First-principles data

Calculations on monazite-type LaAsO4 (space group P21/c) with HSE06 yield a computed electronic band gap of 6.3 eV.